DFT results

* amorphous phase of In-Ga-Zn-O with 5:1:6 cation stoichiometry, Zn atom (neighbours O at 1.99, 2.06 and 2.07 Å; H at 1.64 Å; nearest metal In at 2.90 Å; 1.64 Å from the defect) at an O vacancy with one H 2.7 Å away (charge -1; as H on metal; the missing O was bonded to 1 In, 1 Ga and 1 Zn; the metals nearest to the vacant site are Ga at 1.6 Å, Zn at 1.7 Å, In at 2.3 Å, Zn at 3.2 Å and Zn at 3.7 Å): r2SCAN ΔSCF (remark: not checked against measurements; a learned potential made the glass; it may ionize in a larger cell; metals trap two of the electrons, and in HSE06 such forms are almost never as stable as charge +1; without the cell's charged background, about 0.2 eV higher per unit of positive charge) core-level Zn 2p binding-energy shift (relative to its element's mean in the defect-free film) -0.16 eV
* diamond cubic Si (Fd-3m), Au on Si's site next to interstitial Cr, net spin 2 μB at charge +1 and 3 μB at charge 0: HSE06 + one-dimensional multiphonon theory (remark: may be a broken-symmetry spin state; other routes probably dominate; such values missed their lab check badly, and real capture can be far faster) direct multiphonon capture cross-section at 300 K (hole capture at charge 0) 2.2e-15 cm², direct multiphonon capture cross-section at 150 K (hole capture at charge 0) 1.4e-15 cm², direct multiphonon capture cross-section at 450 K (hole capture at charge 0) 3.1e-15 cm², direct multiphonon capture coefficient at 300 K (hole capture at charge 0) 3.5e-08 cm³/s, activation energy of the capture cross-section near 300 K (hole capture at charge 0) 0.02 eV
* amorphous SnO2, reaction Sn-O + CH3OH → Sn-OCH3 + H-O of one molecule with one Sn-O bond, at one 1.92 Å bond picked for a low transition state, with the attacked Sn bonded to 6 O, and the leaving O to 2 Sn at an angle of 140° to the bond, at the transition state: r2SCAN+rVV10 (remark: a learned potential made the glass; other bonds change too; the attacked bond doesn't fully break) Bader charge of the attacked Sn 2.55 e, Bader charge of the leaving O -1.28 e, Bader charge of the molecule's O -1.20 e, Bader charge of the transferred H 0.65 e
* hexagonal La2O3 (P-3m1), Cr on La's site, net spin 2 μB at charge +1 and 3 μB at charge 0: HSE (remark: the host also self-traps holes; from an extrapolated curve; such barriers missed their lab check, and real ones can be far lower) classical capture barrier from the configuration-coordinate curves (hole capture at charge 0) 0.27 eV
* Ge(111), with one H on each top Ge atom, etch step (*Ge)SiH(OH)2 + HCl(g) → *GeH + SiHCl(OH)2(g) (HCl breaking the last Si-Ge back bond), 1.25 nm² cell: HSE06-D3(BJ)//r2SCAN+rVV10 with a ωB97M-V cluster correction (remark: r2SCAN+rVV10 missed its lab check on barriers) activation barrier (from the adsorbed state) 1.40 eV, transition-state energy (relative to the separated reactants) 1.09 eV, reverse barrier (from the adsorbed products) 2.05 eV
* Al diffusion along the Σ19 (116)[1-10] symmetric tilt grain boundary in bcc Mo: GGA-PBEsol (remark: the same calculation in r2SCAN missed its lab check) energy of the substitutional Al above the most stable state of Al there 0.00 eV, energy of the pair of substitutional Al and a vacancy on Mo sites above the most stable state of Al there 0.78 eV, energy of the Al interstitial or interstitialcy above the most stable state of Al there 0.23 eV
* α-cristobalite SiO2(101) with 4.9 single silanols per nm², reaction O-H* + Nb(OEt)5 → O-Nb(OEt)4* + EtOH (first ligand exchange), 1.63 nm² cell: r2SCAN+rVV10 highest occupied level of the slab (before the step, relative to vacuum) -8.31 eV, lowest unoccupied level of the slab (before the step, relative to vacuum) -1.60 eV, highest occupied level of the slab (after the step, with any gaseous product gone, relative to vacuum) -6.66 eV, lowest unoccupied level of the slab (after the step, with any gaseous product gone, relative to vacuum) -2.23 eV
* Ga solute atom at the [001] symmetric tilt Σ5 (310) grain boundary in face-centred cubic Al, Al substitutional site, 2.4 Å off the boundary plane, 1 solute/1.01 nm²: r²SCAN (remark: this method missed its lab check) segregation energy from a substitutional site in bulk Al (negative if bound) -0.11 eV